We ran DFT (r2SCAN) on Ag1 S1 Te1 Y1 (P2_1) and found that its computed band gap is 1.12 eV. When a neutral vacancy on the oxygen sublattice (VO) in Cs2 Hf2 O5 (C2/m) is calculated with DFT (r2SCAN), the change in net magnetic moment per vacancy is 0.00 Bohr magnetons. When the (001) Ag1 Ga1 Hg2 Te4 surface (I-42m) is calculated with RPBE (remark: relaxed again to a volume 10% larger than its try's), the H adsorption energy (RPBE) is 1.14 eV. We ran r2SCAN+rVV10 on Li2 S4 Si1 Zn1 (I-42m) and found that its ρ is 2.60 g/cc, its energy above the convex hull of competing phases is 22 meV per atom and its crystal binding energy relative to isolated atoms is 3.90 eV atom⁻¹. When Cu2 O1 Sc6 (P2_1/c) is calculated with DFT (r2SCAN), the rigidity modulus is 49 GPa and the Young's modulus is 125 GPa. We ran DFT (r2SCAN) on a dilute In solute in Pt11InGe24 (P2/m) (remark: with the In on Ge) and found that its dopant heat of solution ΔH_sol is 0.24 eV, its dopant ΔH_sol at saturation is 0.65 eV, its change in supercell volume induced by a single dopant atom is 7.9 Å^3 and its Eb (solute–vacancy) is 0.58 eV. When AgIn5Te8 (C2) is calculated with r2SCAN+rVV10, the total magnetic moment per atom is 0.00 μB/atom. We ran DFT (r2SCAN) on an interstitial silicon atom (Si(i)) in Al4 Co1 (Cmmm) (remark: with one Al atom pushed out of its site, with the framework broken) and found that its interstitial silicon binding energy is -0.64 eV. When Ho1 Ir1 Ni1 (Imma) is calculated with DFT (r2SCAN), the ρ is 14.27 g/cc, the energy above the convex hull of competing phases is -13 meV per atom and the total density of states (TDOS) at EF is 0.81 per eV per atom. When the (112) B1 Ni2 surface (I4/mcm) (NSP calculation) is calculated with DFT (r2SCAN), the work function φ is 4.88 eV. We ran DFT (r2SCAN) on V32C15N (C2) (no spin) and found that its ρ is 5.87 g/cc, its crystal binding energy relative to isolated atoms is 6.19 eV atom⁻¹ and its total density of states (TDOS) at EF is 0.40 per eV per atom. When Cu3 S4 Ti1 (P-43m) is calculated with DFT (r2SCAN), the rigidity modulus is 16 GPa and the Young's modulus is 43 GPa. When Cd2 Cs3 Hg1 La3 Se9 (Cmcm) is calculated with r2SCAN+rVV10, the ρ is 5.39 g/cc, the energy above the convex hull of competing phases is 0 meV per atom and the crystal binding energy relative to isolated atoms is 3.97 eV atom⁻¹. As measured, Cl1 Na1 (Fm-3m) has a band gap of 8.97 eV. When Cl1 Na1 (P6_3/mmc) is calculated with hybrid DFT (HSE06), the computed minimum vertical gap between the valence and conduction bands is 6.13 eV. We ran DFT (r2SCAN) on Hf1 Pt1 Zn2 (Fm-3m) and found that its ρ is 13.66 g/cc, its energy above the convex hull of competing phases is 179 meV per atom, its crystal binding energy relative to isolated atoms is 4.26 eV atom⁻¹ and its total density of states (TDOS) at EF is 0.31 per eV per atom. We ran r2SCAN+rVV10 on Hf1 Na2 S3 (C2/m) and found that its heat of formation is -1.74 eV atom⁻¹.